Relaxed structures from a DFT study of hexafluorobutadiene adsorbed on aminated monoclinic HfO2(001), with 3.8 bridging NH2 and 3.8 bridging OH per nm²

They can include metastable forms and reference structures, such as a clean host or a free molecule. Learned potentials proposed many of the starting structures, and made any amorphous part.

A slab (C4F6H24Hf32N8O64), relaxed in r2SCAN+rVV10 with the first 40 atoms held:
138
Lattice="10.179 0 0 0 10.3684 0 0 0 33" pbc="T T F"
H 4.284 1.05 5.001
H 9.373 1.047 5
H 4.287 6.232 5
H 9.374 6.232 5.001
H 3.098 2.048 5.49
H 8.188 2.046 5.488
H 3.101 7.231 5.486
H 8.187 7.23 5.488
N 3.767 1.36 5.815
N 8.857 1.359 5.814
N 3.769 6.543 5.813
N 8.856 6.543 5.814
O 4.429 3.962 6.258
O 9.518 3.962 6.258
O 4.428 9.146 6.258
O 9.518 9.146 6.258
H 0.518 0.019 6.366
H 5.608 0.019 6.365
H 0.519 5.203 6.365
H 5.607 5.203 6.369
O 1.145 0.739 6.639
O 6.234 0.739 6.64
O 1.146 5.925 6.638
O 6.234 5.923 6.642
Hf 2.993 4.974 7.156
Hf 8.082 4.974 7.157
Hf 2.992 10.159 7.157
Hf 8.082 10.158 7.157
Hf 5.071 2.413 7.383
Hf 10.161 2.412 7.382
Hf 5.071 7.597 7.383
Hf 10.16 7.596 7.383
O 1.775 3.385 7.637
O 6.864 3.384 7.637
O 1.775 8.568 7.637
O 6.864 8.569 7.637
O 3.574 1.24 8.471
O 8.664 1.239 8.471
O 3.574 6.424 8.47
O 8.663 6.423 8.471
O 4.038 3.898 8.776
O 9.129 3.897 8.774
O 4.038 9.082 8.774
O 9.128 9.081 8.775
O 0.783 1.689 9.326
O 5.872 1.69 9.328
O 0.783 6.873 9.327
O 5.871 6.875 9.329
Hf 2.463 2.777 9.658
Hf 7.554 2.776 9.657
Hf 2.464 7.96 9.656
Hf 7.553 7.96 9.657
Hf 4.697 0.223 10.11
Hf 9.786 0.223 10.11
Hf 4.698 5.408 10.11
Hf 9.789 5.406 10.111
O 1.321 4.299 10.373
O 6.411 4.301 10.367
O 1.318 9.482 10.37
O 6.409 9.483 10.369
O 3.127 1.334 11.046
O 8.217 1.334 11.046
O 3.127 6.517 11.049
O 8.219 6.518 11.047
O 3.625 3.841 11.335
O 8.716 3.84 11.331
O 3.624 9.023 11.329
O 8.713 9.025 11.332
O 0.342 0.872 12.011
O 5.427 0.868 12.015
O 0.342 6.055 12.016
O 5.43 6.053 12.014
Hf 7.146 4.948 12.268
Hf 2.06 4.953 12.275
Hf 2.057 10.134 12.266
Hf 7.144 10.133 12.27
Hf 4.289 2.405 12.722
Hf 9.379 2.401 12.72
Hf 4.288 7.586 12.722
Hf 9.373 7.585 12.721
O 0.897 3.467 13.035
O 5.989 3.458 13.025
O 0.886 8.657 13.036
O 5.981 8.652 13.036
O 2.708 1.282 13.61
O 7.803 1.275 13.61
O 2.711 6.466 13.619
O 7.794 6.459 13.611
O 8.279 3.936 13.9
O 3.195 3.951 13.914
O 3.185 9.127 13.894
O 8.275 9.121 13.905
O 4.965 1.815 14.749
O 10.056 1.811 14.751
O 4.957 7.006 14.754
O 10.044 7.002 14.75
Hf 1.68 2.758 14.982
Hf 6.772 2.752 14.981
Hf 1.671 7.945 14.98
Hf 6.768 7.939 14.992
Hf 3.751 0.214 15.219
Hf 8.842 0.21 15.228
Hf 8.839 5.394 15.227
Hf 3.749 5.411 15.253
O 0.519 4.443 15.694
O 5.615 4.439 15.665
O 0.523 9.633 15.705
O 5.612 9.636 15.693
H 1.141 5.172 15.973
H 6.224 5.151 15.99
H 1.147 10.351 15.995
H 6.234 10.354 15.986
O 2.319 1.224 16.138
O 7.408 1.222 16.139
O 2.265 6.397 16.134
O 7.41 6.408 16.14
N 2.986 8.998 16.542
N 2.981 3.817 16.568
N 8.066 3.821 16.56
N 8.07 9.006 16.563
H 3.687 8.331 16.843
H 3.638 3.11 16.878
H 8.727 3.127 16.889
H 8.73 8.31 16.888
H 2.418 4.074 17.369
H 7.539 4.128 17.369
H 2.501 9.312 17.374
H 7.547 9.312 17.375
F 4.75 6.339 17.694
F 1.173 5.58 18.801
C 4.029 6.027 18.814
F 5.215 4.028 18.968
C 1.704 6.72 19.164
C 3.013 6.958 19.209
C 4.328 4.879 19.415
F 0.793 7.598 19.496
F 3.417 8.199 19.57
F 3.746 4.453 20.508

A slab (C4F6H24Hf32N8O64), relaxed in r2SCAN+rVV10 with the first 40 atoms held:
138
Lattice="10.179 0 0 0 10.3684 0 0 0 33" pbc="T T F"
H 4.284 1.05 5.001
H 9.373 1.047 5
H 4.287 6.232 5
H 9.374 6.232 5.001
H 3.098 2.048 5.49
H 8.188 2.046 5.488
H 3.101 7.231 5.486
H 8.187 7.23 5.488
N 3.767 1.36 5.815
N 8.857 1.359 5.814
N 3.769 6.543 5.813
N 8.856 6.543 5.814
O 4.429 3.962 6.258
O 9.518 3.962 6.258
O 4.428 9.146 6.258
O 9.518 9.146 6.258
H 0.518 0.019 6.366
H 5.608 0.019 6.365
H 0.519 5.203 6.365
H 5.607 5.203 6.369
O 1.145 0.739 6.639
O 6.234 0.739 6.64
O 1.146 5.925 6.638
O 6.234 5.923 6.642
Hf 2.993 4.974 7.156
Hf 8.082 4.974 7.157
Hf 2.992 10.159 7.157
Hf 8.082 10.158 7.157
Hf 5.071 2.413 7.383
Hf 10.161 2.412 7.382
Hf 5.071 7.597 7.383
Hf 10.16 7.596 7.383
O 1.775 3.385 7.637
O 6.864 3.384 7.637
O 1.775 8.568 7.637
O 6.864 8.569 7.637
O 3.574 1.24 8.471
O 8.664 1.239 8.471
O 3.574 6.424 8.47
O 8.663 6.423 8.471
O 4.038 3.897 8.775
O 9.128 3.897 8.775
O 4.038 9.082 8.775
O 9.128 9.081 8.774
O 0.783 1.69 9.328
O 5.873 1.688 9.327
O 0.782 6.874 9.329
O 5.872 6.873 9.327
Hf 2.464 2.776 9.658
Hf 7.553 2.775 9.657
Hf 2.464 7.96 9.657
Hf 7.553 7.959 9.657
Hf 4.697 0.223 10.11
Hf 9.788 0.222 10.11
Hf 4.698 5.408 10.111
Hf 9.788 5.406 10.111
O 1.32 4.299 10.37
O 6.408 4.298 10.371
O 1.321 9.484 10.369
O 6.406 9.479 10.371
O 3.127 1.332 11.048
O 8.218 1.333 11.045
O 3.128 6.517 11.047
O 8.217 6.517 11.049
O 3.625 3.839 11.334
O 8.714 3.84 11.331
O 3.624 9.023 11.332
O 8.713 9.022 11.329
O 0.34 0.868 12.015
O 5.431 0.873 12.011
O 0.339 6.051 12.017
O 5.432 6.058 12.014
Hf 2.059 4.95 12.271
Hf 7.144 4.947 12.271
Hf 2.057 10.133 12.27
Hf 7.146 10.134 12.267
Hf 4.287 2.4 12.724
Hf 9.38 2.404 12.72
Hf 4.288 7.587 12.724
Hf 9.372 7.584 12.72
O 0.898 3.465 13.034
O 5.982 3.465 13.035
O 0.891 8.646 13.028
O 5.975 8.663 13.046
O 2.709 1.277 13.614
O 7.802 1.279 13.606
O 2.712 6.462 13.613
O 7.792 6.461 13.617
O 3.191 3.942 13.909
O 8.278 3.94 13.901
O 3.186 9.124 13.902
O 8.274 9.123 13.895
O 4.966 1.804 14.752
O 10.054 1.821 14.753
O 4.963 7.001 14.756
O 10.042 7.003 14.755
Hf 6.771 2.748 14.985
Hf 1.681 2.76 14.989
Hf 1.673 7.938 14.978
Hf 6.767 7.946 14.991
Hf 3.75 0.209 15.233
Hf 8.845 0.212 15.218
Hf 3.753 5.399 15.238
Hf 8.835 5.395 15.23
O 5.615 4.44 15.688
O 0.522 4.455 15.685
O 0.53 9.642 15.677
O 5.605 9.622 15.727
H 1.143 5.176 15.978
H 6.237 5.158 15.98
H 6.229 10.338 16.022
H 1.149 10.361 15.972
O 2.318 1.225 16.141
O 7.408 1.214 16.134
O 2.301 6.405 16.134
O 7.392 6.405 16.148
N 8.089 9.001 16.546
N 2.979 3.825 16.567
N 8.078 3.811 16.552
N 2.962 9.001 16.556
H 3.64 3.13 16.896
H 8.751 3.119 16.86
H 3.606 8.293 16.886
H 8.76 8.313 16.868
H 2.404 9.295 17.349
H 2.454 4.133 17.377
H 7.559 4.094 17.374
H 7.606 9.347 17.366
F 4.777 6.525 17.943
C 5.86 6.644 18.685
F 6.466 5.5 18.854
F 6.251 10.129 18.887
C 5.532 9.032 19.216
C 6.242 7.785 19.256
F 3.622 10.355 19.37
C 4.237 9.206 19.481
F 3.426 8.244 19.85
F 7.402 7.781 19.946

A slab (C4F6H24Hf32N8O64), relaxed in r2SCAN+rVV10 with the first 40 atoms held:
138
Lattice="10.179 0 0 0 10.3684 0 0 0 33" pbc="T T F"
H 4.284 1.05 5.001
H 9.373 1.047 5
H 4.287 6.232 5
H 9.374 6.232 5.001
H 3.098 2.048 5.49
H 8.188 2.046 5.488
H 3.101 7.231 5.486
H 8.187 7.23 5.488
N 3.767 1.36 5.815
N 8.857 1.359 5.814
N 3.769 6.543 5.813
N 8.856 6.543 5.814
O 4.429 3.962 6.258
O 9.518 3.962 6.258
O 4.428 9.146 6.258
O 9.518 9.146 6.258
H 0.518 0.019 6.366
H 5.608 0.019 6.365
H 0.519 5.203 6.365
H 5.607 5.203 6.369
O 1.145 0.739 6.639
O 6.234 0.739 6.64
O 1.146 5.925 6.638
O 6.234 5.923 6.642
Hf 2.993 4.974 7.156
Hf 8.082 4.974 7.157
Hf 2.992 10.159 7.157
Hf 8.082 10.158 7.157
Hf 5.071 2.413 7.383
Hf 10.161 2.412 7.382
Hf 5.071 7.597 7.383
Hf 10.16 7.596 7.383
O 1.775 3.385 7.637
O 6.864 3.384 7.637
O 1.775 8.568 7.637
O 6.864 8.569 7.637
O 3.574 1.24 8.471
O 8.664 1.239 8.471
O 3.574 6.424 8.47
O 8.663 6.423 8.471
O 4.038 3.897 8.774
O 9.128 3.897 8.774
O 4.038 9.082 8.775
O 9.128 9.081 8.775
O 0.783 1.69 9.328
O 5.872 1.689 9.327
O 0.782 6.874 9.328
O 5.872 6.874 9.328
Hf 2.464 2.776 9.657
Hf 7.553 2.775 9.656
Hf 2.463 7.961 9.658
Hf 7.553 7.96 9.656
Hf 4.697 0.223 10.11
Hf 9.789 0.222 10.111
Hf 4.697 5.408 10.11
Hf 9.787 5.406 10.11
O 1.319 4.298 10.37
O 6.407 4.298 10.37
O 1.321 9.484 10.372
O 6.408 9.483 10.369
O 3.127 1.333 11.049
O 8.218 1.333 11.046
O 3.127 6.518 11.047
O 8.217 6.517 11.046
O 3.624 3.839 11.332
O 8.713 3.839 11.33
O 3.625 9.024 11.335
O 8.714 9.024 11.33
O 0.341 0.869 12.018
O 5.431 0.871 12.012
O 0.34 6.053 12.014
O 5.429 6.055 12.014
Hf 2.057 4.949 12.269
Hf 7.144 4.949 12.267
Hf 2.06 10.135 12.275
Hf 7.144 10.132 12.268
Hf 4.286 2.4 12.723
Hf 9.375 2.402 12.72
Hf 4.286 7.587 12.724
Hf 9.379 7.587 12.718
O 0.89 3.469 13.035
O 5.979 3.47 13.037
O 0.897 8.649 13.032
O 5.983 8.649 13.034
O 2.711 1.279 13.618
O 7.795 1.277 13.61
O 2.71 6.462 13.612
O 7.8 6.462 13.608
O 3.186 3.939 13.902
O 8.274 3.939 13.898
O 3.194 9.131 13.911
O 8.277 9.122 13.898
O 4.963 1.814 14.75
O 10.042 1.822 14.754
O 4.964 6.994 14.755
O 10.051 7.002 14.751
Hf 1.674 2.757 14.987
Hf 6.766 2.756 14.984
Hf 1.68 7.941 14.985
Hf 6.769 7.936 14.984
Hf 8.842 0.21 15.221
Hf 3.751 5.392 15.23
Hf 8.842 5.399 15.219
Hf 3.749 0.22 15.252
O 5.614 4.444 15.699
O 0.522 4.453 15.695
O 0.519 9.636 15.683
O 5.615 9.62 15.692
H 1.146 5.171 15.986
H 6.235 5.162 15.994
H 6.237 10.344 15.974
H 1.142 10.358 15.973
O 2.282 1.216 16.133
O 7.4 1.216 16.138
O 2.312 6.402 16.136
O 7.407 6.403 16.138
N 2.982 3.814 16.558
N 8.075 3.82 16.551
N 2.965 8.996 16.555
N 8.078 8.999 16.553
H 3.65 3.127 16.886
H 8.77 3.15 16.86
H 3.632 8.303 16.871
H 8.746 8.308 16.875
H 2.461 4.121 17.371
H 7.577 4.144 17.372
H 2.453 9.302 17.374
H 7.567 9.312 17.369
F 4.679 1.097 17.806
C 5.629 0.848 18.746
F 4.953 8.982 18.883
F 8.53 0.873 18.957
C 6.466 1.956 19.102
C 7.793 1.924 19.212
F 5.838 3.13 19.329
C 5.685 9.993 19.272
F 8.513 2.945 19.607
F 6.512 9.659 20.234

A slab (C4F6H24Hf32N8O64), relaxed in r2SCAN+rVV10 with the first 40 atoms held:
138
Lattice="10.179 0 0 0 10.3684 0 0 0 33" pbc="T T F"
H 4.284 1.05 5.001
H 9.373 1.047 5
H 4.287 6.232 5
H 9.374 6.232 5.001
H 3.098 2.048 5.49
H 8.188 2.046 5.488
H 3.101 7.231 5.486
H 8.187 7.23 5.488
N 3.767 1.36 5.815
N 8.857 1.359 5.814
N 3.769 6.543 5.813
N 8.856 6.543 5.814
O 4.429 3.962 6.258
O 9.518 3.962 6.258
O 4.428 9.146 6.258
O 9.518 9.146 6.258
H 0.518 0.019 6.366
H 5.608 0.019 6.365
H 0.519 5.203 6.365
H 5.607 5.203 6.369
O 1.145 0.739 6.639
O 6.234 0.739 6.64
O 1.146 5.925 6.638
O 6.234 5.923 6.642
Hf 2.993 4.974 7.156
Hf 8.082 4.974 7.157
Hf 2.992 10.159 7.157
Hf 8.082 10.158 7.157
Hf 5.071 2.413 7.383
Hf 10.161 2.412 7.382
Hf 5.071 7.597 7.383
Hf 10.16 7.596 7.383
O 1.775 3.385 7.637
O 6.864 3.384 7.637
O 1.775 8.568 7.637
O 6.864 8.569 7.637
O 3.574 1.24 8.471
O 8.664 1.239 8.471
O 3.574 6.424 8.47
O 8.663 6.423 8.471
O 4.039 3.898 8.774
O 9.127 3.897 8.776
O 4.038 9.082 8.775
O 9.128 9.081 8.774
O 0.783 1.688 9.326
O 5.871 1.69 9.328
O 0.782 6.873 9.327
O 5.872 6.875 9.329
Hf 2.464 2.776 9.656
Hf 7.552 2.776 9.658
Hf 2.463 7.96 9.656
Hf 7.554 7.96 9.657
Hf 4.697 0.223 10.11
Hf 9.787 0.224 10.11
Hf 4.7 5.407 10.111
Hf 9.787 5.407 10.111
O 1.319 4.298 10.369
O 6.411 4.3 10.372
O 1.318 9.482 10.37
O 6.409 9.483 10.369
O 3.127 1.333 11.047
O 8.217 1.334 11.047
O 3.129 6.517 11.045
O 8.216 6.517 11.049
O 3.626 3.839 11.329
O 8.714 3.841 11.336
O 3.622 9.025 11.331
O 8.714 9.023 11.33
O 0.339 0.872 12.015
O 5.43 0.87 12.013
O 0.341 6.055 12.012
O 5.43 6.053 12.017
Hf 2.056 4.948 12.267
Hf 7.15 4.952 12.275
Hf 2.054 10.132 12.269
Hf 7.146 10.134 12.267
Hf 4.288 2.401 12.719
Hf 9.377 2.405 12.725
Hf 4.284 7.585 12.719
Hf 9.377 7.585 12.722
O 0.893 3.466 13.034
O 5.987 3.464 13.032
O 0.89 8.653 13.038
O 5.978 8.654 13.033
O 2.711 1.276 13.611
O 7.797 1.28 13.612
O 2.705 6.461 13.608
O 7.801 6.466 13.619
O 3.188 3.937 13.894
O 8.283 3.95 13.916
O 3.185 9.122 13.903
O 8.275 9.126 13.898
O 4.954 7.005 14.747
O 4.962 1.815 14.753
O 10.053 1.813 14.755
O 10.05 7.001 14.751
Hf 1.682 2.753 14.983
Hf 6.768 2.759 14.981
Hf 1.68 7.936 14.99
Hf 6.76 7.942 14.981
Hf 3.75 0.21 15.227
Hf 8.839 0.211 15.224
Hf 3.752 5.393 15.22
Hf 8.839 5.411 15.254
O 0.525 4.434 15.691
O 5.614 4.449 15.686
O 0.52 9.631 15.697
O 5.612 9.638 15.696
H 1.143 5.15 15.996
H 6.236 5.178 15.967
H 1.144 10.35 15.986
H 6.235 10.356 15.987
O 2.312 1.217 16.14
O 7.408 1.227 16.141
O 2.321 6.402 16.136
O 7.358 6.396 16.134
N 2.994 3.811 16.546
N 8.068 3.818 16.566
N 2.982 9.002 16.56
N 8.068 9.002 16.551
H 3.667 3.118 16.852
H 8.721 3.104 16.866
H 3.644 8.306 16.883
H 8.74 8.315 16.871
H 2.499 4.122 17.373
H 7.516 4.072 17.377
H 2.459 9.308 17.373
H 7.545 9.3 17.365
F 9.802 6.395 17.649
C 9.511 5.759 18.818
F 7.68 7.171 19.145
C 0.197 4.675 19.179
F 1.522 4.94 19.18
F 8.743 3.046 19.545
C 9.99 3.447 19.527
C 8.474 6.209 19.524
F 0.635 2.511 19.921
F 8.127 5.711 20.687

A slab (C4F6H24Hf32N8O64), relaxed in r2SCAN+rVV10 with the first 40 atoms held:
138
Lattice="10.179 0 0 0 10.3684 0 0 0 33" pbc="T T F"
H 4.284 1.05 5.001
H 9.373 1.047 5
H 4.287 6.232 5
H 9.374 6.232 5.001
H 3.098 2.048 5.49
H 8.188 2.046 5.488
H 3.101 7.231 5.486
H 8.187 7.23 5.488
N 3.767 1.36 5.815
N 8.857 1.359 5.814
N 3.769 6.543 5.813
N 8.856 6.543 5.814
O 4.429 3.962 6.258
O 9.518 3.962 6.258
O 4.428 9.146 6.258
O 9.518 9.146 6.258
H 0.518 0.019 6.366
H 5.608 0.019 6.365
H 0.519 5.203 6.365
H 5.607 5.203 6.369
O 1.145 0.739 6.639
O 6.234 0.739 6.64
O 1.146 5.925 6.638
O 6.234 5.923 6.642
Hf 2.993 4.974 7.156
Hf 8.082 4.974 7.157
Hf 2.992 10.159 7.157
Hf 8.082 10.158 7.157
Hf 5.071 2.413 7.383
Hf 10.161 2.412 7.382
Hf 5.071 7.597 7.383
Hf 10.16 7.596 7.383
O 1.775 3.385 7.637
O 6.864 3.384 7.637
O 1.775 8.568 7.637
O 6.864 8.569 7.637
O 3.574 1.24 8.471
O 8.664 1.239 8.471
O 3.574 6.424 8.47
O 8.663 6.423 8.471
O 4.038 3.894 8.772
O 9.127 3.896 8.773
O 4.045 9.083 8.773
O 9.121 9.076 8.795
O 0.785 1.683 9.32
O 5.874 1.694 9.326
O 0.786 6.87 9.313
O 5.871 6.879 9.328
Hf 2.46 7.966 9.644
Hf 2.464 2.772 9.654
Hf 7.556 2.777 9.655
Hf 7.542 7.968 9.676
Hf 4.72 0.219 10.113
Hf 9.787 0.226 10.116
Hf 4.7 5.401 10.102
Hf 9.78 5.419 10.105
O 1.31 4.296 10.359
O 6.408 4.293 10.367
O 1.311 9.476 10.369
O 6.441 9.507 10.381
O 3.147 1.334 11.044
O 3.13 6.524 11.033
O 8.215 1.337 11.061
O 8.214 6.533 11.057
O 3.619 3.844 11.33
O 8.71 3.852 11.326
O 3.619 9.03 11.315
O 8.723 9.053 11.417
O 0.365 0.894 11.983
O 5.45 0.866 12.024
O 5.432 6.049 11.994
O 0.344 6.082 11.988
Hf 2.035 4.931 12.259
Hf 7.15 4.944 12.268
Hf 2.054 10.132 12.267
Hf 7.181 10.168 12.333
Hf 4.285 2.389 12.713
Hf 9.382 2.403 12.711
Hf 4.246 7.559 12.663
Hf 9.396 7.586 12.764
O 0.892 3.478 13.034
O 5.972 3.482 13.047
O 5.988 8.629 12.959
O 0.899 8.662 13.048
O 2.721 1.25 13.605
O 7.824 1.318 13.649
O 2.704 6.427 13.585
O 7.782 6.453 13.626
O 3.18 3.893 13.906
O 8.288 3.97 13.918
O 3.214 9.089 13.892
O 8.26 9.145 14.129
O 10.089 1.791 14.645
O 4.97 1.798 14.722
O 4.948 6.94 14.662
O 10.111 6.919 14.689
Hf 6.672 7.918 14.834
Hf 1.698 2.719 15.004
Hf 6.768 2.746 14.972
Hf 1.712 7.905 14.986
Hf 3.793 0.18 15.223
Hf 3.745 5.346 15.208
Hf 8.834 5.431 15.268
Hf 8.957 0.357 15.47
O 0.496 4.419 15.69
O 5.629 4.468 15.713
O 0.536 9.501 15.705
O 5.714 9.566 15.723
H 6.321 0.013 15.911
H 1.116 5.117 16.015
O 2.398 1.202 16.123
O 7.238 1.157 16.125
H 6.203 5.138 16.126
O 2.371 6.383 16.128
O 7.528 6.686 16.185
H 1.083 10.153 16.191
N 2.974 3.803 16.57
N 8.05 3.816 16.566
N 3.041 8.974 16.555
H 3.608 3.09 16.911
H 8.764 3.159 16.879
H 3.685 8.263 16.882
F 9.73 1.095 17.138
H 8.056 8.142 17.125
H 7.515 4.033 17.401
H 2.456 4.135 17.376
N 8.269 9.114 17.418
H 2.539 9.295 17.374
F 0.035 7.186 17.664
H 7.423 9.591 17.72
C 9.193 9.093 18.456
C 0.001 8.197 18.588
F 1.726 0.036 19.346
F 9.039 10.053 19.353
C 1.042 8.18 19.568
C 1.786 9.229 19.927
F 1.265 7.008 20.202
F 2.648 9.211 20.915

A slab (C4F6H24Hf32N8O64), relaxed in r2SCAN+rVV10 with the first 40 atoms held:
138
Lattice="10.179 0 0 0 10.3684 0 0 0 33" pbc="T T F"
H 4.284 1.05 5.001
H 9.373 1.047 5
H 4.287 6.232 5
H 9.374 6.232 5.001
H 3.098 2.048 5.49
H 8.188 2.046 5.488
H 3.101 7.231 5.486
H 8.187 7.23 5.488
N 3.767 1.36 5.815
N 8.857 1.359 5.814
N 3.769 6.543 5.813
N 8.856 6.543 5.814
O 4.429 3.962 6.258
O 9.518 3.962 6.258
O 4.428 9.146 6.258
O 9.518 9.146 6.258
H 0.518 0.019 6.366
H 5.608 0.019 6.365
H 0.519 5.203 6.365
H 5.607 5.203 6.369
O 1.145 0.739 6.639
O 6.234 0.739 6.64
O 1.146 5.925 6.638
O 6.234 5.923 6.642
Hf 2.993 4.974 7.156
Hf 8.082 4.974 7.157
Hf 2.992 10.159 7.157
Hf 8.082 10.158 7.157
Hf 5.071 2.413 7.383
Hf 10.161 2.412 7.382
Hf 5.071 7.597 7.383
Hf 10.16 7.596 7.383
O 1.775 3.385 7.637
O 6.864 3.384 7.637
O 1.775 8.568 7.637
O 6.864 8.569 7.637
O 3.574 1.24 8.471
O 8.664 1.239 8.471
O 3.574 6.424 8.47
O 8.663 6.423 8.471
O 4.035 3.896 8.778
O 9.133 3.899 8.776
O 4.037 9.081 8.771
O 9.129 9.079 8.769
O 0.783 1.69 9.326
O 5.872 1.693 9.323
O 0.783 6.871 9.332
O 5.87 6.877 9.326
Hf 2.458 2.783 9.664
Hf 7.554 2.777 9.652
Hf 2.466 7.96 9.656
Hf 7.555 7.956 9.653
Hf 4.69 0.229 10.106
Hf 9.789 0.218 10.101
Hf 4.697 5.408 10.107
Hf 9.8 5.401 10.123
O 1.325 4.3 10.391
O 6.416 4.309 10.355
O 1.316 9.476 10.368
O 6.407 9.487 10.352
O 3.119 1.339 11.049
O 8.222 1.331 11.036
O 3.125 6.516 11.058
O 8.219 6.514 11.062
O 8.717 3.837 11.329
O 3.63 3.852 11.348
O 3.618 9.025 11.319
O 8.708 9.015 11.318
O 0.342 0.863 12.003
O 5.425 0.88 11.994
O 0.339 6.046 12.041
O 5.44 6.06 11.994
Hf 7.143 10.151 12.233
Hf 7.139 4.944 12.259
Hf 2.084 4.96 12.317
Hf 2.056 10.126 12.266
Hf 4.276 2.412 12.731
Hf 9.408 2.402 12.708
Hf 4.269 7.568 12.715
Hf 9.355 7.572 12.723
O 6.013 3.43 12.989
O 0.914 3.465 13.036
O 0.857 8.653 13.04
O 5.962 8.684 13.021
O 2.7 1.277 13.609
O 7.817 1.28 13.591
O 2.705 6.486 13.645
O 7.763 6.451 13.655
O 8.299 3.934 13.894
O 3.167 9.12 13.877
O 8.258 9.137 13.868
O 3.21 3.964 13.958
O 4.989 1.749 14.71
O 10.064 1.809 14.733
O 4.989 6.99 14.671
O 9.967 7.007 14.781
Hf 6.792 2.677 14.923
Hf 6.725 8.007 14.918
Hf 1.697 2.767 14.991
Hf 1.636 7.924 14.976
Hf 3.732 0.192 15.213
Hf 8.87 0.197 15.208
Hf 8.814 5.345 15.233
Hf 3.768 5.471 15.416
F 5.571 4.273 15.464
O 0.457 4.431 15.678
O 0.531 9.634 15.711
O 5.611 9.632 15.692
H 1.089 5.173 15.953
H 1.161 10.348 16.004
H 6.236 10.347 15.993
O 2.319 1.207 16.133
O 7.428 1.19 16.121
O 2.139 6.351 16.121
O 7.324 6.418 16.21
N 7.949 3.827 16.549
N 2.991 8.937 16.503
N 8.081 8.975 16.505
N 2.936 3.792 16.592
H 6.538 6.096 16.714
H 3.705 8.273 16.789
H 8.762 8.287 16.802
H 3.589 3.087 16.917
H 8.592 3.154 16.951
O 4.825 6.09 17.189
H 7.32 4.099 17.296
H 7.574 9.254 17.338
H 2.421 4.09 17.414
H 2.518 9.214 17.357
C 4.412 5.873 18.448
F 5.454 3.777 18.613
C 4.741 4.773 19.133
C 3.571 6.885 19.074
F 1.616 5.621 19.248
F 4.119 8.12 19.222
C 2.292 6.743 19.393
F 1.533 7.698 19.887
F 4.411 4.502 20.381
